DFT results

Crystal & Symmetry & Functional & Remark & Magnetic moment [μB/atom] \\
\hline
Ni4Bi2S & P-1, No. 2 & r2SCAN+rVV10 & the magnetic order is undecided & 0.2 \\
chalcopyrite BeSiN2 & I-42d & r2SCAN meta-GGA & - & 0.0 \\
La5GdTh8Pu & P3m1, No. 156 & r2SCAN meta-GGA & - & 0.0 \\
NbWCo2 & Cmmm, No. 65 & r2SCAN meta-GGA & - & 0.0 \\
W3MnC4 & P-6m2, No. 187 & DFT (PBEsol) & - & 0.0 \\
CoGaNbS4 & Pnnm & r2SCAN+rVV10 & - & 0.0 \\
KNaMoO4 & Pnma, No. 62 & HSE06 hybrid DFT & - & 0.0 \\
zinc aluminum selenide & Imma, No. 74 & r2SCAN meta-GGA & - & 0.0 \\
Ba4IrO6(O2) & P3121 & r2SCAN meta-GGA & - & 0.0 \\
La3Co2C3 & P-62m, No. 189 & r2SCAN meta-GGA & - & 0.0 \\
Ti3TaC4 & P4/mmm, No. 123 & r2SCAN meta-GGA & - & 0.0 \\
silver selenide & P-3m1, No. 164 & r2SCAN+D4 & - & 0.0 \\
DyMn4Si2 & P42/mnm, No. 136 & r2SCAN meta-GGA & 4f moments left out & 0.0 \\
Ag2Bi2O3 & P21/c, No. 14 & r2SCAN+rVV10 & - & 0.0 \\
Ru2VO6 & P21, No. 4 & r2SCAN+U & - & 0.0 \\
Nb2VO3 & P4/mmm, No. 123 & r2SCAN meta-GGA & - & 0.0 \\